| formula | system | functional | remark | saddle-point energy relative to the isolated reactants [eV] | change in transition-state energy due to the inhibitor (inhibited − uninhibited, most favorable site on each) [eV] |
|---|---|---|---|---|---|
| bare (100) face of TiN | reaction Ru(C6H6)(chd) → Ru(chd)* + C6H6* (Ru(C6H6)(chd) = (benzene)(1,3-cyclohexadiene)ruthenium) at a full inhibitor layer of aniline (bound by aniline → C6H6N* + ½ H2; 4.5 per nm²), less one molecule per cell,, 1.78 nm² periodic slab model | optB88-vdW//r2SCAN+rVV10 | not checked against measurements; from a constrained structure, not a true saddle | 2.24 | 3.22 |